We ran GGA-PBEsol on Mn4Nb3Sb4Zr in P-43m, #215 and found that its density is 8.16 g/cm³, its energy above competing phases is 167 meV/atom and its states at Fermi level is 0.52 per eV per atom. When CaFe3 in P4mm is calculated with r²SCAN, the calculated band gap is 0.00 eV. We ran GGA-PBEsol on SrC2 in P2 and found that its bulk modulus is 64 GPa. When IrSe5Y2 in C2/m, #12 is calculated with r2SCAN+rVV10, the volume is 22.7 Å³/atom. We ran r²SCAN on the (01-15) surface of CoLu2Ru3 in R-3m, #166 and found that its surface energy is 2.17 J/m2. We ran r²SCAN on Mn4PtRh3 in P4/mmm, #123 and found that its formation energy is -0.50 eV/atom. When GaO5Sc2Ti in Cm, #8 is calculated with r2SCAN+U, the formation energy is -3.20 eV/atom. We ran r²SCAN on B3Co3MnNi3 in P63mc, #186 and found that its density is 7.83 g/cm³, its cohesive energy is 5.18 eV/atom and its states at Fermi level is 0.59 per eV per atom. We ran GGA-PBEsol on the (10-10) surface of CoMn6Nb4Si in P-3m1, #164 (no spin) and found that its surface energy is 3.41 J/m2. We ran PET-OMat, harmonic, on a structure that the potential relaxed and DFT didn't on Au2CoFe in P4mm, #99 and found that its lowest optical phonon at Γ (negative if imaginary) by a learned potential is 1 cm⁻¹, its highest phonon at Γ without the LO shift by a learned potential is 282 cm⁻¹, its lowest phonon among the waves that double the cell (negative if imaginary) by a learned potential is 1 cm⁻¹, its most imaginary phonon (negative, or 0 if there is none) by a learned potential is 0 cm⁻¹, its top of the phonon spectrum by a learned potential is 298 cm⁻¹ and its mean phonon frequency by a learned potential is 140 cm⁻¹. We ran r²SCAN on CGa7 in Fmm2, #42 and found that its magnetic moment is 0.00 μB/atom. We ran r2SCAN+rVV10 on As4CrMg5 in P3m1, #156 and found that its volume is 20.2 Å³/atom. When GaNiO3 in P21/c, #14 is calculated with r2SCAN+U, the density is 6.33 g/cm³ and the energy above competing phases is 160 meV/atom. When B4Fe7Mn in Amm2, #38 is calculated with r²SCAN, the formation energy is -0.24 eV/atom. We ran PBEsol+DMFT at 600 K with a fixed double counting on CaCoH3 in Pm-3m, #221 (double counting: fixed, kelvin: 600) and found that its magnetic ions' share of the states at the poorer edge of the gap by DMFT, taken as 0 if there is no gap or a wide band sets it is 0.00 %. We ran r²SCAN on Cu3GaO6 in Ia-3, #206 and found that its formation energy is -0.88 eV/atom. When FeGaN2 in P3m1 is calculated with r²SCAN, the magnetisation with spins free to turn is 0.00 T and the net moment per magnetic atom with spins free to turn is 0.00 μB. We ran r2SCAN+rVV10 on CuO3Sn2 in P21/c, #14 and found that its formation energy is -1.41 eV/atom. We ran r²SCAN on CuF2·2H2O in Pna21, #33 and found that its formation energy is -1.30 eV/atom. Experiment gives CuF2(H2O)2 (C2/m) a formation enthalpy of -274.5 kcal/mol, or -1.323 eV/atom (298 K). We ran HSE on CaKN5Ta2Zn in Cc, #9 and found that its calculated least direct gap is 3.61 eV and its density is 6.09 g/cm³. When Sc2Sr2Te5 in Pnma, #62 is calculated with r²SCAN, the formation energy is -1.63 eV/atom. When Al2BaCsO46Si14V8Y in P1, #1 is calculated with r2SCAN+U+rVV10 (remark: the magnetic order is undecided), the magnetic moment is 0.05 μB/atom. When In2Si2Sn3 in I4/mmm, #139 is calculated with r²SCAN, the formation energy is 0.27 eV/atom. When CrGe2V in P21, #4 is calculated with r²SCAN, the density is 7.06 g/cm³, the energy above competing phases is 66 meV/atom, the cohesive energy is 4.09 eV/atom and the states at Fermi level is 0.55 per eV per atom.